DFT results

Compound, Space group, System, Theory, Defect formation energy [eV]
Cd2ZnS2Te, P3m1, "neutral antisite Te on the Cd sublattice (TeCd) (site 1 of 4), 36-atom supercell, referenced to the pure elements", DFT (r2SCAN), 2.9